When In_C in 4H-CSi (substitutional site 2b, coordination number 4 with Si ligands, mean bond length at the site 1.88 Å) is calculated with DD-RSH-CAM, the nearest-neighbor In-Si distance (charge state +4) is 2.38 Å, the distance of the In atom from the lattice site, charge +4 is 0.11 Å, the nearest-neighbor In-Si distance (charge state +3) is 2.37 Å, the distance of the In atom from the lattice site, charge +3 is 0.08 Å, the nearest-neighbor In-Si distance (charge state +2) is 2.36 Å and the distance of the In atom from the lattice site, charge +2 is 0.02 Å.